{"formula": "Ti5Co4Cu", "sg": "P4/mmm", "case": "(110) surface, 8.3 Å thick film", "xc": "PBEsol", "surface energy [J/m²]": 1.95}